First-principles data

crystal; space group; case; functional; remark; result
a-Ga-Zn-O (cation ratio Ga:Zn = 2:1); -; O atom (bonded to 2 Ga and 1 Zn at 1.85 to 1.94 Å), pristine, quenched model 3; r2SCAN with semicore states; "such values missed their lab check; a learned potential made the glass"; NQCC C_Q for ¹⁷O 5.67 MHz
In₂O₃ (amorphous); -; "O atom (bonded to 3 In; 3.53 Å from the defect) at interstitial H (charge -1; as H on metal; nearest metals In at 1.9 Å, In at 2.0 Å, In at 2.8 Å, In at 3.0 Å and In at 3.3 Å)"; r2SCAN; "such values missed their lab check; a learned potential made the glass; usually not the lowest form at this charge"; "NQCC C_Q for ¹⁷O 5.02 MHz; η_Q 0.55"
single Sc dopant replacing a host atom 4.6 Å under the Ru(101̄0) surface; -; -; rev-vdW-DF2; this method missed its lab check on pure metals; E_sub (Sc replacing Ru, solid Sc and Ru as references) -0.35 eV
amorphous Ga-Zn oxide (Ga:Zn = 1:1); -; "O atom (bonded to 4 Zn; 2.92 Å from the defect) at interstitial H (charge -1; as a hydroxyl; nearest metals Zn at 2.3 Å, Zn at 2.4 Å, Ga at 2.6 Å, Zn at 2.9 Å and Ga at 2.9 Å)"; HSE06 on r2SCAN geometries; "such values missed their lab check; a learned potential made the glass; metals trap two of the electrons; includes a lasting rearrangement of the glass"; NQCC C_Q for ¹⁷O -1.62 MHz
vacant oxygen site near the boundary between amorphous Al₂O₃ and the (2̄01) face of β-phase Ga₂O₃; -; at a depth of 3.4 Å in amorphous Al₂O₃ from interface 1, 3-fold coordinated by Al; r2SCAN; "one site in one model; one charge is only metastable; a lower structure may be missing; the same calculation in HSE06 missed its lab check"; "(+2/+1) charge-state transition level above the valence-band edge of β-Ga₂O₃ 3.52 eV; (+2/0) charge-state transition level above the valence-band edge of β-Ga₂O₃ 3.19 eV"
rutile O₂Ti; P4₂/mnm; pair made of Mg replacing Ti and a H interstitial defect (Mg_Ti–Hᵢ), charge 0, spin 1/2, about C1 symmetry, nucleus: O with 3 Ti at 1.92 to 2.01 Å, 2.69 Å from the atom with the most spin; HSE06; this charge is never the stable one; "¹⁷O principal hyperfine coupling constant (smallest in magnitude) 0.19 MHz; ¹⁷O A-tensor eigenvalue of intermediate magnitude 0.34 MHz; largest-magnitude principal value of the ¹⁷O hyperfine tensor -12.1 MHz; A_iso^core(¹⁷O) 3.34 MHz"
BN; F4̄3m; pair made of Mg replacing B and Si replacing B (Mg_B–Si_B), charge +1, spin 1/2, about Cs symmetry, nucleus: B with 4 N at 1.54 to 1.56 Å, 1.54 Å from the atom with the most spin; PBEsol on HSE06 geometries; -; "¹¹B Fermi contact term A_iso -8.64 MHz; dipolar hyperfine coupling T of ¹¹B (A∥ = a_iso + 2T) 0.82 MHz; ¹¹B nuclear quadrupole coupling eQV_zz/h 0.26 MHz; ∫(ρ↑ − ρ↓) dV over the atom's Voronoi cell 0.002 electrons"
zinc-blende SZn; -; Pb replacing Zn (Pb_Zn), μ_tot(q = +1) = 1 μB, μ_tot(q = 0) = 0 μB; DD-r2SCAN; -; "mass-weighted structural difference ΔQ = (Σ m_i ΔR_i²)^½ between charge states +1 and 0 1.81 amu^½ Å; peak atomic displacement for the +1/0 charge-state pair 0.12 angstrom"
reaction Ti(CH3C(CH3)O)* → Ti* + CH3C(CH3)O* on Si/Ti-terminated C54-TiSi2(131) (axes a < b < c); -; -; optB88-vdW//rev-vdW-DF2; this method puts whole depositions too far uphill; energy change of the surface reaction, each species adsorbed on its own 0.67 eV
monoclinic ZrO2; P21/c; Au on Zr's site, charge -1, atom: Au with 4 O at 1.96 to 2.03 Å, part of the defect; r2SCAN; -; QTAIM atomic charge of Au in the ground state 1.18 e
ordered Hf₀.₅Zr₀.₅O₂; Cmmm; Ca replacing Zr (Ca_Zr); DD-RSH-CAM; -; "closest calcium–oxygen distance, charge state +2 2.12 angstrom; Δr(Ca) from the lattice site, q = +2 0.79 angstrom; closest calcium–oxygen distance, charge state +1 2.11 angstrom; Δr(Ca) from the lattice site, q = +1 0.38 angstrom; closest calcium–oxygen distance, charge state -1 2.23 angstrom; Δr(Ca) from the lattice site, q = -1 0.10 angstrom"
a-In-Zn-O (cation ratio In:Zn = 1:1); -; "Zn atom (neighbours O at 1.89, 2.00, 2.00 and 2.03 Å; nearest metal In at 3.01 Å; 2.49 Å from the defect) at interstitial H (charge +1; as a hydroxyl; nearest metals Zn at 2.5 Å, Zn at 2.5 Å, In at 2.7 Å, In at 3.0 Å and In at 3.0 Å)"; r2SCAN ΔSCF; "not checked against measurements; a learned potential made the glass; without the cell's charged background, about 0.2 eV higher per unit of positive charge"; Zn 2p XPS binding energy shift vs. the mean over Zn atoms in the defect-free film 0.13 eV
diffusion of the interstitial F along the Σ3 (112)[11̄0] symmetric tilt grain boundary in CsCl-type RuAl; -; -; r2SCAN; not checked against measurements; "activation energy for migration along [11̄0] 1.03 eV; activation energy for migration along [111̄] 1.45 eV; lowest activation energy for migration along the boundary minus that in the bulk 0.91 eV; migration barrier in the easiest direction minus the bulk's, plus the segregation energy -0.49 eV"
amorphous Ga-Zn oxide (Ga:Zn = 1:5); -; "O atom (bonded to 2 Ga and 1 Zn; 2.98 Å from the defect) at an O vacancy holding one H (charge +1; as H on metal; the missing O was bonded to 1 Ga and 3 Zn; nearest metals Ga at 1.8 Å, Zn at 2.0 Å, Zn at 2.5 Å, Zn at 2.7 Å and Ga at 3.2 Å)"; r2SCAN; "not checked against measurements; a learned potential made the glass; without the cell's charged background, about 0.2 eV higher per unit of positive charge; with the core hole its sign may differ"; "O 1s binding energy shift in the initial-state approximation, relative to the O mean in the pristine film 0.12 eV; initial-state ΔBE(O 1s) vs. the same atom without the defect 0.02 eV"
non-polar orthorhombic (Pbcn) HfO2 with Ba on 3.12% of the cation sites and W on 3.12% of the cation sites; -; stress-free, one quasi-random Hf30BaWO64 cell; r2SCAN+rVV10; not checked against measurements; energy referenced to the polar Pca21 structure 30.4 meV per formula unit
substrate-free HfO₂ film with a thickness of 8 cation layers, cut parallel to the (011) plane of the polar Pca21 crystal; -; c-axis polarization, 3 HCl added to each side of the slab, in-plane cell area 37 Å²; LDA on r2SCAN+rVV10 geometries; "not checked against measurements; it may have no barrier to the lower form; some molecules are loosely bound and turn easily; sensitive to the arrangement of H; only metastable"; vacuum level (VL) offset of the +P face with respect to the −P face -0.60 eV
4H-CSi; -; pair made of Si on the C site and an O interstitial defect (Si_C–Oᵢ), 4H, q = 0, C site (4 × Si at 1.89 Å); r2SCAN; "such values missed their lab check; the frozen core may make Si's shifts 10 to 20% too large"; "initial-state Si 2p core-level binding energy shift relative to the pristine crystal for an atom 0.8 Å from the defect center -2.12 eV; initial-state Si 2p core-level binding energy shift relative to the pristine crystal for an atom 2.1 Å from the defect center -0.63 eV; initial-state Si 2p core-level binding energy shift relative to the pristine crystal for an atom 2.2 Å from the defect center -0.06 eV; initial-state Si 2p core-level binding energy shift relative to the pristine crystal for an atom 2.4 Å from the defect center -0.69 eV; initial-state Si 2p core-level binding energy shift relative to the pristine crystal for an atom 2.6 Å from the defect center -0.49 eV; initial-state Si 2p core-level binding energy shift relative to the pristine crystal for an atom 2.7 Å from the defect center 0.33 eV"
anatase TiO2 with 1 La for Ti and 1 Sb for Ti in 16 formula units; -; lowest arrangement found, stress-free, space group P1, the ideal anatase cell's axes a ≤ b; PBEsol; "the same calculation in PBEsol on the r2SCAN+rVV10 structure missed its lab check; functionals give different space groups"; "optical dielectric constant along the a axis 6.21; ion-clamped dielectric constant along b 6.23; c-axis electronic dielectric constant 5.72"
adsorbed Al(acac)(CH₃)₂ on platinum (111); -; acac: acetylacetonate; optB88-vdW//rev-vdW-DF2; "the same calculation in rev-vdW-DF2 missed its lab check on binding energies; a bond is so stretched that an adsorbate may be little more than its pieces; some starts fell apart, so it may be short-lived"; "Gibbs adsorption energy within the harmonic approximation at 200 °C and 10 Pa -0.16 eV; Gibbs adsorption energy within the harmonic approximation at 300 °C and 10 Pa 0.17 eV; Gibbs adsorption energy within the harmonic approximation at 400 °C and 10 Pa 0.49 eV"
intermetallic Ru₂Al₃; I4/mmm; Ca replacing Al (Ca_Al), most stable of the symmetry-inequivalent sites, chemical-potential limits from the pure elements or the onset of spontaneous vacancies, other compounds neglected; PBEsol on r2SCAN geometries; not checked against measurements; "Ca impurity formation energy in the Ru-rich limit, referenced to bulk Ca 1.72 eV; Ca impurity formation energy in the Al-rich limit, referenced to bulk Ca 2.84 eV"
amorphous In-Ga oxide (In:Ga = 1:2); -; "O atom (bonded to 3 Ga; 3.71 Å from the defect) at interstitial H (charge -1; as a hydroxyl; nearest metals Ga at 2.5 Å, In at 2.7 Å, Ga at 2.8 Å, Ga at 3.0 Å and In at 3.1 Å)"; LAK on r2SCAN geometries; "such values missed their lab check; a learned potential made the glass; metals trap two of the electrons, and in HSE06 such forms are almost never as stable as charge +1"; NQCC C_Q for ¹⁷O 5.37 MHz
Al(CH₂CHCH₂)(C₂H₅)₂ on Al-terminated Ni₂Al₃(101̄1); -; -; optB88-vdW//rev-vdW-DF2; the same calculation in rev-vdW-DF2 missed its lab check on binding energies; "Gibbs adsorption energy within the harmonic approximation at 200 °C and 10 Pa -0.96 eV; Gibbs adsorption energy within the harmonic approximation at 300 °C and 10 Pa -0.65 eV; Gibbs adsorption energy within the harmonic approximation at 400 °C and 10 Pa -0.35 eV"
elementary step HCHO* → HCO* + H* on Cl-covered Rh(111) with 6.0 preadsorbed Cl atoms per nm²; -; supercell area of 1.01 nm²; harmonic transition-state theory on r2SCAN+rVV10//rev-vdW-DF2; "the same calculation in rev-vdW-DF2 missed its lab check on clean surfaces' barriers; the slab's lower magnetic state isn't used"; "decadic logarithm of the forward rate coefficient in s⁻¹ at 200 °C 11.3; decadic logarithm of the forward rate coefficient in s⁻¹ at 300 °C 11.4; decadic logarithm of the forward rate coefficient in s⁻¹ at 400 °C 11.5; log10 of the reverse rate constant in s⁻¹ at 300 °C, per site at unit coverages 6.1"
intermetallic OsAl; Pm3̄m; Fe replacing Os (Fe_Os), chemical-potential range limited by precipitation of the pure elements or by vacancies forming spontaneously, without other compounds as competing phases; optB86b-vdW on r2SCAN geometries; not checked against measurements; "Fe impurity formation energy in the Os-rich limit, referenced to bulk Fe 0.34 eV; Fe impurity formation energy in the Al-rich limit, referenced to bulk Fe -0.40 eV"